Task: estimate the optB86b-vdW on r2SCAN geometries result for Ga dissolved in cubic Ni3Si (Pm-3m) (chemical-potential range limited by precipitation of the pure elements or by vacancies forming spontaneously, without other compounds as competing phases) (remark: not checked against measurements).
Answer: activation energy for interstitial diffusion at equilibrium under Ni-rich conditions, referenced to the most stable site 5.27 eV and activation energy for interstitial diffusion at equilibrium under Si-rich conditions, referenced to the most stable site 4.45 eV